formula & space group & system & method & result \\
\hline
orthorhombic perovskite AlScO$_{3}$ & - & partner: Ni(111), face: (0 1 1) & a learned potential, on a structure that it relaxed and DFT didn't & work of adhesion to Ni(111) from a machine-learning potential (structure relaxed with the potential, not with DFT) 1.13 J m-2 \\
AlTaO4 & Pbcn & partner: Ni(111) & a learned potential, on a structure that it relaxed and DFT didn't & work of adhesion to Ni(111) from a machine-learning potential (structure relaxed with the potential, not with DFT) 1.33 J m-2; wetting ratio W$_{ad}$/2γ with Ni(111) (ML potential at its own optimized geometry, not DFT-optimized) 0.28; interface energy with Ni(111) from a machine-learned potential (structure relaxed with that potential, not DFT) 2.59 J m-2 \\